DFT results

amorphous SiO2 with 4.1 OH per nm², reaction O-H* + Ir(acac)3 → O-Ir(acac)2* + Hacac (Ir(acac)3 = tris(acetylacetonato)iridium) at a full inhibitor layer of (dimethylamino)trimethylsilane (bound by SiMe3(NMe2) + H* → SiC3H9* + C2H7N; 2.8 per nm²), 1.45 nm² cell, gas at 10 Pa
functional: transition-state theory on optB88-vdW//r2SCAN+rVV10
remark: not checked against measurements; crowded by its periodic images; from a constrained structure, not a true saddle; one patch of a glass that a learned potential made; the slab has a lower form; with estimated vibrations
Arrhenius parameter Ea for the rate constant from the adsorbed state at 250 °C: 4.77 eV
log10 of the forward rate constant from the adsorbed state (s⁻¹) at 250 °C: -35.5

Si-N bond breaking by F⁻ (aqueous, SiO_xN_y cluster model Si(OSiH3)3-NHSiH3), 3 further explicit waters, etchant at 1 mol/L, associative path
functional: ωB97M-V/SMD//B3LYP-D4
remark: this method missed its lab check
Gibbs energy ΔG at 25 °C of the third intermediate (an adduct) referenced to infinitely separated reactants: 23.4 kJ mol⁻¹
G(TS4) − G(separated reactants) for Si-N cleavage at 25 °C: 32.4 kJ mol⁻¹
relative Gibbs energy of the post-reaction complex (25 °C, separated reactants as zero): 1.2 kJ mol⁻¹

Cl-covered Si(001)-2×1, with one C atom just under the site, reaction H2(g) + Cl* → H* + HCl(g) (exchange with a surface group; the two bonds swap partners) at a surface Si atom, 2.36 nm² cell
functional: transition-state theory on ωB97M-V//r2SCAN+rVV10
remark: not checked against measurements
log₁₀ of the rate of crossing the barrier from the gas, per free site, in s⁻¹, at p = 1 Torr and T = 400 °C: -11.2
log₁₀ of the rate of crossing the barrier from the gas, per free site, in s⁻¹, at p = 1 Torr and T = 600 °C: -7.7
log₁₀ of the rate of crossing the barrier from the gas, per free site, in s⁻¹, at p = 1 Torr and T = 800 °C: -5.5
log₁₀ of the rate of crossing the barrier from the gas, per free site, in s⁻¹, at p = 1 Torr and T = 1000 °C: -4.0

gas-phase ligand-exchange reaction PtCl2(CO)2 + Al(CH3)3 → Pt(CH3)Cl(CO)2 + Al(CH3)2Cl
functional: r2SCAN-D4//ωB97X-D3(BJ)
remark: not checked against measurements
enthalpy of activation at 298 K (singlet pathway, from separated reactants): -9.2 kJ mol⁻¹

adsorbate-free Ir(111) surface, ordered monolayer of the carboxylic acid C19H38O2 (R-COOH → RCOO* + ½ H2, R = octadecyl)
functional: r2SCAN+rVV10 on rev-vdW-DF2 geometries
remark: this kind of calculation missed its lab check
grafting density σ with minimum energy per molecule (σ = 3.93, 4.49 or 5.24): 4.49 molecules/nm²

free pair of neutral selenium and silver atoms, lowest electronic state found, relative to the separate atoms
functional: scalar-relativistic LDA
remark: not checked against measurements
interatomic potential at 2.2 Å: -2.827 eV

alpha-aluminum(III) oxide, (Va_O + Mg_Al) complex, charge 0, spin 1/2, about C1 symmetry, nucleus: O with 4 Al at 1.87 to 1.99 Å, 1.94 Å from the atom with the most spin
functional: HSE06 hybrid DFT
smallest-magnitude principal value of the ¹⁷O hyperfine tensor: -14.1 MHz
oxygen-17 hyperfine interaction tensor eigenvalue with the middle absolute value: -14.1 MHz
¹⁷O A-tensor eigenvalue of largest magnitude: -27.5 MHz
core-polarisation term of the isotropic ¹⁷O HFCC: 3.25 MHz

gaseous TaCl4(acac), name: (acetylacetonato)tetrachlorotantalum
functional: PBE0-D3(BJ)//ωB97X-D3(BJ)
remark: not checked against measurements
vertical ionization potential: 9.42 eV
IE_ad: 8.88 eV
vertical electron affinity: 2.03 eV
adiabatic electron affinity (EA_a): 2.34 eV
anion vertical detachment energy: 2.65 eV

the reaction CH3CH2CH3* → CH3CHCH3* + H* on Si-terminated C54-TiSi2(111)
functional: harmonic transition-state theory on RPBE//rev-vdW-DF2
lg(k_rev/s⁻¹) at 300 °C, site-normalised, unit coverages: 1.7
log10 of the reactive sticking coefficient at 300 °C: -20.2

single Hf atom on S-deficient freestanding monolayer 1T-ZrS2, with a closest pair of S atoms removed from the top and bottom surfaces, at the transition state for passing through
functional: r2SCAN+rVV10
atom–sheet distance, measured from the sheet's mid-plane: 0.43 Å
Bader charge on the Hf atom: 1.14 e
Hirshfeld spin population of Hf, N↑ − N↓: 0.63 μ_B
N↑ − N↓: 0 μ_B
shortest Hf-S distance: 2.44 Å
shortest Hf-Zr distance: 2.96 Å

[VO(O2)(OH)(H2O)3] species in an aqueous medium, distorted pentagonal bipyramidal, singlet, ligand bound by 2 O; ligand, in any protonation state: peroxide
functional: B3LYP-D4/C-PCM with no outer waters
length of the O–H bond to the most positive H atom: 0.972 Å
zero-point vibrational energy (ZPVE): 255.1 kJ mol⁻¹
coordination number of vanadium: 7

GaMe3 adsorbed on a free monolayer of WSe2, coverage 0.66 per nm², intact
functional: r2SCAN+rVV10
adsorbate charge state from Bader charge analysis (net charge, electron gain negative): -0.04 e
vacuum energy level shift on adsorption: 0.09 eV

polar orthorhombic (Pca21) Hf0.5Zr0.5O2 with Gd on 6.25% of the cation sites and compensating vacancies on 1.56% of the O sites, (111) film at +3% biaxial strain, one quasi-random Hf15Zr15Gd2O63 cell, uniform polarization reversal through the tetragonal structure
functional: r2SCAN+rVV10
remark: not checked against measurements
ΔEsw (switching barrier): 18.3 meV per formula unit
total energy change on polarization reversal with the dopant configuration frozen: 10.8 meV per formula unit
half of the polarisation reversal 2P_s along the c-axis: 37.4 μC/cm²
out-of-plane spontaneous polarisation: 21.0 μC/cm²

Zr5Sb3Se (P63/mcm, hexagonal), r2SCAN structure
functional: LAK + Boltzmann transport with a constant relaxation time
remark: the same calculation in r2SCAN missed its lab check on Hall coefficients for a constant mean free path
weak-field ordinary Hall coefficient at 295 K with the magnetic field along the a axis: -0.587 ×10⁻¹⁰ m³/C
low-field ordinary Hall coefficient RH at 295 K for B ∥ c: 9.74 ×10⁻¹⁰ m³/C
ordinary Hall coefficient R0 in the weak-field limit at 295 K, averaged over directions (negative for electron-like carriers): 2.86 ×10⁻¹⁰ m³/C

N on O's site in amorphous In-Ga-Zn oxide (In:Ga:Zn = 10:1:1), at an O site originally bonded to Ga at 1.84 Å, Ga at 1.86 Å, Zn at 1.94 Å, Fermi level at the conduction band minimum, against ½N2 and ½O2
functional: DD-PBE0
remark: a learned potential made the glass; not checked against measurements, and a related check on crystals missed; one site in one model; includes a lasting rearrangement of the glass
formation energy in charge state +1: 4.46 eV
formation energy in charge state -1: 3.88 eV

pristine TiC(100), MoF6 adsorbed, 1.21 nm² cell
functional: rev-vdW-DF2//r2SCAN+rVV10
remark: not checked against measurements
energy change on adsorption of the intact molecule (negative if bound): -2.42 eV